First-principles data

| formula | symmetry | functional | remark | average bond length from Ga to its 4 closest atoms [Å] |
|---|---|---|---|---|
| monoclinic ordered In0.5Ga0.5AlS3 | Cm | PBEsol | doubtful | 2.304 |